{"formula": "a bilayer of H-MoSTe (S-Mo-Te from the bottom) on WSe2 in AbA CbC stacking", "case": "sites lettered from the bottom, anions in capitals, strained to a common lattice", "xc": "optB86b-vdW", "remark": "not checked against measurements; sensitive to the choice of valence shells", "total energy minus that of the AbA BaB stacking sequence [meV per unit cell]": 9.74, "van der Waals gap (distance between facing atomic planes) [Å]": 3.089}
{"formula": "bilayer of MoSSe (S-Mo-Se from the bottom) on MoSe2 midway between AbA BaB and AbA CbC stacking", "case": "stacking written from the bottom layer up, anion sites capitalized, lattice mismatch fully accommodated by strain", "xc": "rev-vdW-DF2 in Quantum ESPRESSO on VASP's geometries", "remark": "not checked against measurements; sensitive to the choice of valence shells", "total energy minus that of the AbA BaB stacking sequence [meV per unit cell]": 20.24}